Simulation summary

baddeleyite-type hafnia, S_O–Vac_O, on the O site with 3 Hf neighbours at a mean 2.08 Å and the O site with 3 Hf neighbours at a mean 2.08 Å, net spin 1 μB at charge +3 and 0 μB at charge +2, in a metastable form at charge +3 by HSE06 (remark: it has rearranged away from the named sites; one charge is never the lowest (negative U); the carrier changes its orbital on the way; such barriers missed their lab check, and real ones can be far lower) -> classical electron capture barrier at charge +3 from the configuration coordinate diagram 2.36 eV
O interstitial near the Al₂SiO₅/GaN(0001) interface, 0.0 Å into the amorphous Al2SiO5 from interface 2, the N face, (000-1), of GaN against Al2SiO5, bonded to 1 Al + 3 Ga at charge +2, bonded to 1 Ga + 2 Si at charge -2 by HSE06 (remark: one site in one model; a metastable level; its depth differs with its charge; this method missed its lab check) -> (+1/0) charge transition level above the VBM of GaN 0.22 eV, trap depth below the GaN conduction band edge, +1/0 transition 2.99 eV, +1/0 trap level above the valence band edge of amorphous Al₂SiO₅ 1.17 eV, CTL (+1/0) depth below the a-Al₂SiO₅ CBM 4.54 eV
Si-Si bond cleavage in Si(SiH₃)F₂-SiH₃ (a cluster model of silicon) by HF₂⁻ in aqueous solution, 6 further explicit waters, etchant at 1 mol/L, associative path by r2SCAN-D4/SMD//B3LYP-D4 (remark: this method missed its lab check; rough, as its top isn't a saddle; B3LYP-D4 and ωB97M-V disagree, so the saddle may be misplaced) -> ΔG‡ at 25 °C (maximum rise in G from the reactants or any prior minimum) 47.2 kJ/mol, log10(k_Eyring/s⁻¹) per bond at 25 °C with 1 mol/L etchant 4.5
HfSiO4 (I41/amd), Nb on Si's site by HSE06 (remark: this method missed its lab check on levels) -> no-phonon line energy for hole trapping by the defect in charge state 0 4.82 eV, relaxation energy E_rel (hole capture, initial charge 0) 1.19 eV, mean phonon energy ħω for hole capture at q = 0 83 meV, HR factor S, lower limit (h⁺ capture, charge state 0) 14.3, classical energy barrier for hole capture by multiphonon emission at charge 0 2.76 eV, peak photon energy emitted if hole capture by the 0 charge state is radiative 3.63 eV
the gas-phase dissociative ionization e⁻ + TiPh(OMe)3 → TiPh(OMe)2⁺ (rearranged) + OCH3 + 2 e⁻ by ωB97M-V//ωB97X-D3(BJ) (remark: not checked against measurements) -> reaction threshold energy from thermochemistry at 0 K 10.58 eV
non-crystalline Ga-Zn oxide of metal composition Ga:Zn = 2:1, O atom (of a hydroxyl; neighbours Ga at 1.93 Å (which has 5 O), Zn at 2.18 Å (5 O), Zn at 2.24 Å (5 O); H at 0.971 Å; 0.97 Å from the defect) at interstitial H (charge +1; as a hydroxyl; nearest metals Ga at 2.3 Å, Zn at 2.6 Å, Zn at 2.6 Å, Ga at 3.0 Å and Zn at 3.3 Å) by HSE06 on r2SCAN geometries (remark: such values missed their lab check; a learned potential made the glass) -> electric quadrupole coupling constant C_Q of the O-17 nucleus -5.46 MHz, quadrupolar asymmetry parameter ηQ 0.71
AlN (aluminum nitride), Ca_Al–Zn_Al, charge 0, spin 1, about C1 symmetry, nucleus: Al with 4 N at 1.86 to 1.90 Å, 1.9 Å from the atom with the most spin, the lower in isotropic coupling's size of 2 such by PBEsol on HSE06 geometries (remark: the isotropic part lacks core polarization) -> isotropic ²⁷Al HFCC -8.51 MHz, ²⁷Al anisotropic hyperfine constant b (A∥ = a + 2b) 0.24 MHz
reaction ScCp3* → ScCp2* + (Cp)* on Sc/Si-terminated ScSi(010) (axes c < a < b) by r2SCAN+rVV10//rev-vdW-DF2 (remark: this method puts whole depositions too far uphill; an adsorbate's ring lies on the surface, and has nearly left its metal) -> reaction energy for separately adsorbed reactants and products -1.13 eV
theta-Al2O3 (C2/m), vacancy of Al, on the Al site with 4 O neighbours at a mean 1.77 Å, net spin 1 μB at charge -2 and 0 μB at charge -3 by DD-r2SCAN (remark: an unsure charge correction) -> ΔQ (-2/-3) 1.56 amu^½ Å, peak atomic displacement for the -2/-3 charge-state pair 0.16 Å
H diffusion in fcc Cu along the Σ3 (111) symmetric tilt grain boundary with tilt axis [1-10] by RPBE (remark: the same calculation in r2SCAN missed its lab check) -> energy difference between substitutional H and the most stable state of H there 0.78 eV, interstitial H energy relative to the most stable H site there 0.00 eV
reaction NiCp(NO)* → Ni(cyclo[CCHCHCHCH])(NO)* + H* on Ni-terminated δ-Ni2Si(100) (axes b < a < c) precovered with 15.3 Si per nm², 1.05 nm² cell by rev-vdW-DF2 (remark: this method missed its lab check on clean surfaces' barriers; a lower path, on which other bonds change too, may exist) -> barrier height from the adsorbed reactant to the transition state 2.34 eV, saddle-point energy with respect to the gaseous reactant -0.22 eV
α-AlF₃(01-12) at the pentacoordinated surface site, reaction Al* + 3 F* + 3 iPrOH(g) → Al vacancy + Al(OiPr)3(g) + 3 HF(g) at a top Al atom (originally bonded to 5 F), 1.92 nm² cell by HSE06-D3(BJ)//r2SCAN+rVV10 (remark: r2SCAN+rVV10 missed its lab check on which materials etch) -> net reaction energy per atom removed 6.62 eV
ZnO in the P63mc structure containing 5.9×10²⁰ cadmium impurities per cubic centimeter on 1.39% of the zinc lattice positions, periodic array of neutral dopants, at the undoped r2SCAN lattice, no spin-orbit coupling by r2SCAN (remark: the same calculation in HSE06 missed its lab check) -> calculated bandgap shift upon doping, measured between the host-like band edges -0.023 eV
tetragonal (P42/nmc) HfO2 with Sc on 12.5% of the cation sites and compensating vacancies on 3.12% of the O sites, clamped to the polar phase's (001) plane at 0% biaxial strain, in its own lowest orientation, one quasi-random Hf28Sc4O62 cell by r2SCAN+rVV10 (remark: the tetragonal cell is distorted, and is tetragonal only on average) -> CN_eff(Sc) 5.6, mean bond length of scandium atoms 2.111 Å, CN_eff(Hf) 6.6, mean bond length of hafnium atoms 2.131 Å, CN_eff(O) 3.4, mean bond length of oxygen atoms 2.131 Å
interstitial oxygen near the Si₂N₂O/Si(001) heterointerface, 1.8 Å into the Si from interface 2, bonded to 2 Si at charge 0, bonded to 2 Si at charge -2 by r2SCAN (remark: one site in one model; a metastable level in HSE06; the same calculation in HSE06 missed its lab check) -> Et − Ev (-1/-2), Si 0.46 eV
electron-impact ion-pair formation MoO₂Cl₂(THF) → MoO₂Cl(THF)⁺ + Cl⁻ in the gas phase, thf: tetrahydrofuran by r2SCAN-D4//ωB97X-D3(BJ) (remark: not checked against measurements) -> reaction threshold energy from thermochemistry at 0 K 6.79 eV
H_i in a-In-Al-Zn-O (In:Al:Zn = 3:1:2), 154-atom sample no. 4 by DD-PBE0 (remark: a learned potential made the glass; the activation energy is too high, to judge by measurements on In-Ga-Zn oxides) -> long-range migration barrier from the lowest-energy site, charge state +1 1.36 eV
WC (P-6m2), WC-type structure, in compression along [0001], other stresses relaxed by RPBE (remark: not checked against measurements) -> compressive σ_ideal (Cauchy stress, first peak) 219.7 GPa, compressive ε_eng at σ_peak 18 %
thermal ALD of TiSi on Si-terminated TiSi(210) (axes b < c < a) from Ti(N(CH3)2)3Cp, then Si2H6, doses: 10 Pa for 2 s then 100 Pa for 10 s, with 5 s purges by a mean-field microkinetic model on r2SCAN+rVV10//rev-vdW-DF2 (worse than guessing on published processes) (remark: this model missed its lab check; the model has no sink for the precursor's carbon, so any that stays limits growth; no growth of TiSi, with solid Si3N4 favoured; that may be false, as this functional puts deposition too far uphill) -> net number of Si atoms deposited per unit area per cycle at 200 °C 0.00 atoms/nm², net number of Ti atoms deposited per unit area per cycle at 200 °C 0.00 atoms/nm²
β-Si3N4 (P63/m), C on Si's site next to Ge on Si's site, net spin 1 μB at charge -1 and 0 μB at charge -2 by HISS (remark: such values missed their lab check) -> luminescence band width at 0 K for capture of a hole by the defect with charge -2 0.87 eV
non-crystalline In-Zn oxide of metal composition In:Zn = 1:5, O atom (bonded to 2 In and 2 Zn at 2.02 to 2.19 Å), defect-free, quenched sample 4 by LAK on r2SCAN geometries (remark: such values missed their lab check; a learned potential made the glass) -> electric quadrupole coupling constant C_Q of the O-17 nucleus -2.91 MHz
cyclo[CH(O)CH₂CH₂CHCHCH₂CH₂CH]* + O* → cyclo[CCH(O)CH₂CH₂CHCHCH₂CH₂]* + OH* on Ir(100) by harmonic transition-state theory on optB88-vdW//rev-vdW-DF2 (remark: the same calculation in rev-vdW-DF2 missed its lab check on barriers) -> log₁₀(k1/s⁻¹), forward step, per site with θ = 1 for each adsorbed reactant, T = 200 °C 6.5, log₁₀(k1/s⁻¹), forward step, per site with θ = 1 for each adsorbed reactant, T = 300 °C 7.6, log₁₀(k1/s⁻¹), forward step, per site with θ = 1 for each adsorbed reactant, T = 400 °C 8.4, log10 of the reverse rate constant in s⁻¹ at 300 °C, per site at unit coverages -0.3
bilayer of GaSe-type Ga2SSe (S-Ga-Ga-Se from the bottom) on HfS2 sliding from AbC AccA to AbC BaaB stacking, sites lettered from the bottom, anions in capitals, strained to a common lattice by rev-vdW-DF2 (remark: not checked against measurements) -> lattice constant 3.654 Å, change in electrostatic potential difference across the slab (vacuum above minus vacuum below) -50.7 mV, switchable 2D polarisation (half the magnitude of the change in vertical dipole per unit area) 0.224 pC/m
amorphous In-Ga oxide (In:Ga = 3:1), Ga atom (bonded to 4 O; 3.64 Å from the defect) at an O vacancy (charge +2; the missing O was bonded to 3 In and 1 Ga; nearest metals In at 1.9 Å, In at 2.2 Å, Ga at 2.4 Å, In at 2.6 Å and In at 3.3 Å) by r2SCAN (remark: such values missed their lab check; a learned potential made the glass) -> ⁷¹Ga NMR quadrupolar coupling parameter C_Q 26.2 MHz, quadrupolar asymmetry parameter ηQ 0.59